According to DFT (r2SCAN), an O atom (bonded to 1 Ga and 2 Zn; 3.58 Å from the defect) at interstitial H (charge +1; as a hydroxyl; nearest metals Ga at 2.4 Å, In at 2.6 Å, In at 2.8 Å, Zn at 2.9 Å and Ga at 3.1 Å) in InGaZnO4 quenched into the amorphous state at 270 K ps⁻¹ (remark: not checked against measurements; a learned potential made the glass; without the cell's charged background, about 0.2 eV higher per unit of positive charge; with the core hole its sign may differ) has an O 1s XPS binding energy shift (initial-state approximation) referenced to the mean of all O sites in the defect-free film of -0.50 eV and a defect-induced initial-state shift in the O 1s binding energy of the same atom of 0.03 eV.